Calculated properties

Task: estimate the PBEsol result for ZnNiLiSi [F$\bar{4}$3m].
Answer: resistivity at 300 K 7.8 μΩ cm

Task: estimate the PBEsol result for ZrTeSe [P$\bar{3}$m1].
Answer: resistivity at 300 K 75.0 μΩ cm

Task: estimate the r²SCAN result for PdAcSi$_3$ [I4mm].
Answer: resistivity at 300 K 16.8 μΩ cm

Task: estimate the r²SCAN result for LiPt2In [I4/mmm].
Answer: resistivity at 300 K 4.2 μΩ cm

Q: What does r²SCAN give for Zn$_2$PdLi [Fm$\bar{3}$m]?
A: The resistivity at 300 K is 6.5 μΩ cm.

Q: What does r²SCAN give for TaTi$_2$B$_4$ [Imm2]?
A: The resistivity at 300 K is 10.5 μΩ cm.

Q: What does r²SCAN give for zinc-blende palladium hydride?
A: The resistivity at 300 K is 6.9 μΩ cm.

Q: What does r²SCAN give for Sn$_2$Sc [I4$_1$/amd]?
A: The resistivity at 300 K is 30.8 μΩ cm.

Task: estimate the PBEsol result for 1T-silicon ditelluride.
Answer: resistivity at 300 K 62.8 μΩ cm

Task: estimate the r²SCAN result for Sn$_4$Co$_4$Pa$_3$Th [I$\bar{4}$2m].
Answer: resistivity at 300 K 189.3 μΩ cm

Task: estimate the r²SCAN result for NiMoP$_2$ [P6$_3$/mmc].
Answer: resistivity at 300 K 21.8 μΩ cm

Q: What does r²SCAN give for NiNaSb$_2$ [P$\bar{3}$m1]?
A: The resistivity at 300 K is 18.7 μΩ cm.

Task: estimate the r²SCAN result for SnSrP [P4/nmm].
Answer: resistivity at 300 K 46.9 μΩ cm

Q: What does PBEsol give for TiWMoC3 [R3m]?
A: The resistivity at 300 K is 34.5 μΩ cm.

Q: What does PBEsol give for OsLu$_2$ [I4/mmm]?
A: The resistivity at 300 K is 9.8 μΩ cm.

Q: What does r²SCAN give for AlHf$_3$B$_4$ [P$\bar{6}$m2]?
A: The resistivity at 300 K is 19.3 μΩ cm.